According to RPBE, a 5-atom Mo cluster on bare TiN(111), ending in Ti (unreacted with the surface) (remark: the same calculation in r2SCAN+rVV10 missed its lab check; the slab's magnetism may be an artefact) has an energy of the heaped or upright form less the flat-lying form of 1.16 eV.